First-principles data

Q: What does rev-vdW-DF2 give for Co/Si-terminated CoSi(100) with one Si atom 0.6 Å below the surface replaced by Mg?
A: The Mg height above the topmost atoms of the clean surface is -0.29 Å, the Mg off-centering distance is 0.37 Å, the d_min(Mg–Co) is 2.41 Å, the d_min(Mg–Si) is 2.67 Å, the Bader net atomic charge Q(Mg) is 1.45 e and the maximum host-atom displacement Δr_max is 0.28 Å.

Task: estimate the rev-vdW-DF2 result for substitutional Mg at the Ti site 4.7 Å below the Si-terminated C54-TiSi₂(111) surface (axes a < b < c) (remark: the clean surface is partly reconstructed).
Answer: Mg height above the topmost atoms of the clean surface -4.73 Å, Mg off-centering distance 0.05 Å, d_min(Mg–Si) 2.61 Å, d_min(Mg–Ti) 3.13 Å, Bader net atomic charge Q(Mg) 1.53 e and maximum host-atom displacement Δr_max 0.13 Å

Q: What does rev-vdW-DF2 give for one Mg atom filling a single Ta vacancy 0.8 Å beneath the Si-terminated (101̄2) facet of TaSi₂?
A: The Mg height above the topmost atoms of the clean surface is -0.23 Å, the Mg off-centering distance is 0.57 Å, the d_min(Mg–Si) is 2.71 Å, the d_min(Mg–Ta) is 3.25 Å, the Bader net atomic charge Q(Mg) is 1.44 e and the maximum host-atom displacement Δr_max is 0.89 Å.

Task: estimate the rev-vdW-DF2 result for Mg in place of one Mo atom 4.0 Å below the stepped Mo(321) surface.
Answer: Mg height above the topmost atoms of the clean surface -4.01 Å, Mg off-centering distance 0.01 Å, d_min(Mg–Mo) 2.76 Å, Bader net atomic charge Q(Mg) 1.47 e and maximum host-atom displacement Δr_max 0.08 Å

Task: estimate the rev-vdW-DF2 result for Mg in place of one Ta atom 4.0 Å below the Al-terminated Al3Ta(110) surface.
Answer: Mg height above the topmost atoms of the clean surface -3.76 Å, Mg off-centering distance 0.21 Å, d_min(Mg–Al) 2.76 Å, Bader net atomic charge Q(Mg) 1.46 e and maximum host-atom displacement Δr_max 0.28 Å

Q: What does rev-vdW-DF2 give for Mg in place of one Mo atom 3.1 Å below the Si-terminated tetragonal MoSi2(112) surface (remark: a host atom moved far off its site)?
A: The Mg height above the topmost atoms of the clean surface is -2.76 Å, the Mg off-centering distance is 0.32 Å, the d_min(Mg–Si) is 2.69 Å, the d_min(Mg–Mo) is 3.01 Å, the Bader net atomic charge Q(Mg) is 1.54 e and the maximum host-atom displacement Δr_max is 1.46 Å.